Simulation summary

Task: estimate the PBEsol result for O substituting for C (next to 3 Ge and 1 Si) in GeSi3C (P1) (1 in 6).
Answer: mean density of states in a window of roughly ±0.4 eV centred on EF 0.080 states/eV per atom

Task: estimate the r2SCAN result for a (110)-oriented surface of GaIrLi2 (F-43m) (10.5 Å film).
Answer: E_vac − EF 3.9 eV

Q: What does PBEsol give for a neutral F interstitial in wurtzite GaN (P63mc) (under +1% of biaxial strain in the (0001) plane, 36-atom cell)?
A: The largest host-atom relaxation distance is 0.118 Å.

Task: estimate the r2SCAN result for the (010) surface of monoclinic Li2ZrO3 (C2/c) (13.6 Å film) (remark: doubtful: it includes the strain energy of another functional's geometry).
Answer: γ_surf 2.6 J m⁻²

Task: estimate the rev-vdW-DF2 result for a sheet of GeSSe3Sn (Pm) (1 layer) (remark: doubtful).
Answer: electron affinity χ 5.7 eV

Q: What does PBE give for a neutral Cu interstitial in 6H-SiC (P63mc) (48-atom cell, Si-rich)?
A: The energy of formation is 5.9 eV.

Q: What does Stillinger-Weber (force field) give for CdHg3SSeTe2 (Cm)?
A: The K0 is 49 GPa.

Task: estimate the revPBE result for a (100)-oriented surface of La2Sb (I4/mmm) (7.0 Å film).
Answer: mean density of states in a window of roughly ±0.2 eV centred on EF 1.522 states/eV per atom

Task: estimate the HSE06@PBE result for a (110)-oriented surface of ClCsITl (P4mm) (14.1 Å film).
Answer: calculated band gap 3.7 eV

Task: estimate the PW91 result for a (11-20)-oriented surface of wurtzite MgO (P63mc) (16.5 Å film) (remark: doubtful: it includes the strain energy of another functional's geometry).
Answer: γ_surf 1.4 J m⁻²
Experiment gives MgO (Fm-3m) a mean surface energy of 1 J/m² (298 K).

Q: What does PBE give for Sb substituting for Mg in SrMg2As2 (P-3m1) (under -3% of biaxial strain in the (0001) plane (on the ordered crystal's own axes), 1 in 12) (remark: doubtful)?
A: The ΔE_sub is 2.8 eV.

Task: estimate the LAK result for a neutral Si vacancy (site 4 of 5) in W3MoGeSi7 (Pmm2) (24-atom cell, from the pure elements) (remark: doubtful: it includes the strain energy of another functional's geometry).
Answer: energy of formation 2.7 eV

Q: What does PBEsol give for a (11-20)-oriented surface of CoFe (P-6m2) (6.1 Å film) (remark: doubtful)?
A: The average distance from each atom to its closest neighbor is 2.320 Å, the film thickness (nucleus to nucleus) is 4.666 Å and the min. internuclear distance is 2.289 Å.

Q: What does PBEsol give for Si2CGe (P3m1)?
A: The mean density of states in a window of roughly ±0.4 eV centred on EF is 0.192 states/eV per atom.

Q: What does PBEsol+D3(BJ) give for ZnCd5O6 (P31m) (remark: doubtful: it includes the strain energy of another functional's geometry)?
A: The E_f is -1.1 eV/atom.

Task: estimate the SevenNet-l3i5+D3(BJ) (machine-learned potential) result for In6SSe3Te2 (Cm).
Answer: K0 24 GPa

Task: estimate the SevenNet-l3i5 (machine-learned potential) result for an O substitutional on N in cubic InN (1 in 16).
Answer: ΔE_sub -2.7 eV

Q: What does EAM (force field) give for Al3CuNi (P3m1) (remark: without LO-TO splitting)?
A: The ω_max(Γ) is 308 cm-1.

Q: What does MACE-MPA-0+D3(BJ) (machine-learned potential) give for C2KLaO6 (Cm)?
A: The isotropic shear modulus μ (Hill approximation) is 18.66 GPa, the VRH Young's modulus is 46.74 GPa, the Poisson's ratio (Hill) is 0.253, the longitudinal acoustic velocity (polycrystalline average) is 3.974 km/s, the polycrystalline transverse sound velocity is 2.286 km/s and the elastic-constant Debye temperature TD is 314.6 K.

Q: What does LDA give for the (11-20) surface of HgZnSeTe (R3m) (6.5 Å film)?
A: The calculated band gap is 0.9 eV.

Task: estimate the PBEsol result for Pd2S2SeTe (Pc).
Answer: atomic volume 21 Å3/atom

Task: estimate the PBEsol result for Si substituting for Al in AlPO4 (I-4) (1 in 5).
Answer: unit-cell edge length a 5.010 Å, cell length c 7.389 Å, ⟨dNN⟩ (dopant site, 4-fold coordination) 1.637 Å and change in cell volume per atom -1.299 %

Q: What does PBE give for BrCs4P (R-3m)?
A: The unit-cell edge length a is 6.240 Å, the cell length c is 29.00 Å, the calculated density is 3.273 g cm⁻³, the average distance from each atom to its closest neighbor is 3.558 Å and the min. internuclear distance is 3.349 Å.

Q: What does PBE+D3(BJ) give for Br3ClMg2 (Cm)?
A: The atomic volume is 25 Å3/atom.

Task: estimate the GLLB-SC result for HfS4Sn (Imma).
Answer: average electron effective mass 0.32 mₑ

Task: estimate the PBEsol result for a (110)-oriented surface of fcc Ca (13.5 Å film).
Answer: average distance from each atom to its closest neighbor 3.788 Å, film thickness (nucleus to nucleus) 11.40 Å and min. internuclear distance 3.769 Å

Task: estimate the PBE+D3(BJ) result for a sheet of 1T-NbS2 (2 layers).
Answer: cleaving energy 0.6 J m⁻²

Task: estimate the HSE06@PBE result for a (11-20)-oriented surface of Ag2BrCl (R-3m) (5.9 Å film).
Answer: calculated smallest direct gap 2.218 eV

Task: estimate the LDA result for a Bi substitutional on Ge (site 1 of 2) in GeSi (P63mc) (1 in 16).
Answer: calculated energy of the lowest unoccupied state relative to the highest occupied state 0.000 eV

Task: estimate the r2SCAN result for the (11-20) surface of TiNbC2 (R-3m) (6.2 Å film).
Answer: mean density of states in a window of roughly ±0.2 eV centred on EF 0.520 states/eV per atom

Q: What does PBEsol give for a neutral Sn monovacancy in Ge5Sn (P2/m) (24-atom cell, Ge-rich)?
A: The energy of formation is 2.4 eV.

Task: estimate the WC result for a (11-20)-oriented surface of CSnTeZn (R3m) (3.8 Å film).
Answer: electron affinity χ 3.8 eV